MgO, (Ga_Mg–Va_Mg) defect complex, charge +2, spin 3/2, about C2v symmetry, nucleus: Mg with 6 O at 2.00 to 2.23 Å, 2.23 Å from the atom with the most spin, mean of 2 alike by HSE06 → ²⁵Mg quadrupolar coupling constant CQ 5.84 MHz, quadrupole asymmetry parameter 0.01, spin density integrated over the atom's Voronoi cell 0.007 electrons, PAW-sphere s spin population of the atom -0.002 electrons, p-projected spin magnetization within the atom's PAW sphere 0.001 electrons, atomic d spin population ρd (PAW sphere) 0.002 electrons